Simulation summary

[RPBE on r2SCAN geometries] Ti [P6_3/mmc, hexagonal], substitutional Ir on the Ti site at the maximum of the generalized stacking fault energy (GSFE) curve for 1/3[-12-10] slip on the (10-10) plane (remark: not checked against measurements; the reference site may not be converged): segregation energy at the site closest to the fault plane (negative = bound) = -0.300 eV, segregation energy at the lowest-energy site near the fault (negative = bound) = -0.532 eV